Compound  System  Theory  Remark  Result
α-cristobalite SiO2(101) with a single-silanol density of 4.9 nm⁻²  band of the scissor of CH2 bonded to C and Zn (one mode per cell) at the reacting site after the step O-SiMe3* + ZnEt2 → O-ZnEt* + SiMe3Et (earlier: SiMe3(NMe2) binds at O-H and loses NMe2 as HNMe2), 1.6 nm² cell  r²SCAN+rVV10  not checked against measurements; the product may have lower forms  IR intensity per cell from the dynamic dipole normal to the surface 3.4 km/mol
amorphous InGaZnO4 with 6.9 OH per nm²  band of the Mo-O stretch of O bonded to Mo (the lower in wavenumber of 2 such; one mode per cell) at the reacting site after the step O-H* + O-MoO2Cl* → (O)2MoO2* + HCl (earlier: MoO2Cl2 binds at O-H and loses Cl as HCl), 1.2 nm² cell  r²SCAN+rVV10  not checked against measurements; one small patch, and a learned potential made the glass; the product may have lower forms  IR intensity per cell from the dynamic dipole normal to the surface 88 km/mol
amorphous Si3N4 surface carrying 4.3 × 10¹⁴ NH2/cm² and 4.3 × 10¹⁴ NH/cm²  band of the antisymmetric N-H stretch of NH2 bonded to Si (the lower in wavenumber of 2 such; one mode per cell) at the reacting site before the step N-H* + Hf(NMe2)4 → N-Hf(NMe2)3* + HNMe2, 1.2 nm² cell  DFT-PBEsol  not checked against measurements; one small patch, and a learned potential made the glass; rough, from few k-points  infrared intensity per cell, sum of the two in-plane polarizations 16 km/mol
hydroxyl-covered monoclinic HfO2(001) with 7.6 bridged OH groups per nm²  band of the antisymmetric Hf-O stretch of OH bonded to two Hf (3 modes per cell) at the reacting site before the step O-H* + (O)2HfCl2* → (O)3HfCl* + HCl (earlier: HfCl4 binds at O-H and loses Cl as HCl, then the grafted group loses Cl as HCl to another O-H; one surface proton had also moved), 1.1 nm² cell  rev-vdW-DF2  not checked against measurements; less sure, as it couples to atoms that were held  IR intensity per cell from the dynamic dipole normal to the surface 29 km/mol
bare Ru(0001)  band of the antisymmetric stretch of H bonded to B and Ru (mixed with the symmetric stretch of H bonded to B and Ru; the lower in wavenumber of 2 such; one mode per cell) at the reacting site after the step BH3 → BH2* + H*, 1.0 nm² cell  rev-vdW-DF2  not checked against measurements; the product may have lower forms  IR intensity per cell from the dynamic dipole normal to the surface 0.0 km/mol
bare Ta(110)  band of the bend of CH bonded to two C and Ru (mixed with the C-C stretch of CH bonded to two C and Ru; the 3rd highest in wavenumber of 6 such; 2 modes per cell) at the reacting site after the step RuCp2 → Ru(C5H5)* + C5H5*, 1.2 nm² cell  rev-vdW-DF2  not checked against measurements; the product may have lower forms  IR intensity per cell from the dynamic dipole normal to the surface 0.1 km/mol
bare Ir(111)  band of the skeletal bend at N bonded to two C, Hf and Ir (mixed with the skeletal bend at Hf bonded to three Ir and three N; the lower in wavenumber of 2 such; 2 modes per cell) at the reacting site after the step Hf(NMe2)4 → Hf(NMe2)3* + NMe2*, 1.0 nm² cell  rev-vdW-DF2  not checked against measurements; the product may have lower forms  IR intensity per cell from the dynamic dipole normal to the surface 2.3 km/mol
GaAs(110) surface with each top-layer Ga capped by one OH and each top-layer As by one H  band of the torsion of OH bonded to Ga (the 2nd highest in wavenumber of 3 such; one mode per cell) at the reacting site after the step O-H* + MoO2Cl2 → O-MoO2Cl* + HCl, 1.4 nm² cell  rev-vdW-DF2  not checked against measurements; the product may have lower forms  IR intensity per cell from the dynamic dipole normal to the surface 9.6 km/mol